WPd3Cu2 in P4/mmm, chromium-on-tungsten substitution, 1 of 4 replaced by r²SCAN (remark: doubtful) => net spin magnetic moment per cell 2.152 μB
Nb3In in P4/mmm by HSE06 => calculated VBM–CBM gap 0.0 eV [experimental value: Nb3In (Pm-3n): band gap 0 eV (a metal, no gap)]
SnTaNbO6 in Cm, neutral vacancy on the oxygen sublattice (site 5 of 6), supercell of 27 atoms by HSE06 => calculated widest DOS gap near the Fermi level EF 2.415 eV, calculated ε(lowest unoccupied) − ε(highest occupied) 2.415 eV
ZrNiZn3 in P-1, aluminum-on-zinc substitution (6-fold site), 1 of 18 replaced by r²SCAN => near-Fermi-level density of states (DOS, window half-width ≈ 0.4 eV) 0.507 states/eV per atom
Sr2AlGeAs in P21/m by OFR2 (remark: doubtful: the gap is so narrow that the bands may be inverted) => directionally averaged hole effective mass (harmonic mean) 0.198 mₑ
HgZn7S8 in P3m1 by HSE06 => calculated widest DOS gap near the Fermi level EF 2.039 eV, calculated ε(lowest unoccupied) − ε(highest occupied) 2.039 eV
VPt3S2Se6, bismuth-on-sulfur substitution (next to 3 Pt) in a sheet, 1 of 6 replaced by HSE06 (remark: doubtful: it includes the strain energy of another functional's geometry) => substitution energy 1.0 eV
Zr10Ta2AsN11 in P1 by r²SCAN => unit-cell parameter a 6.401 angstrom, b-axis length 6.432 angstrom, lattice parameter c 8.515 angstrom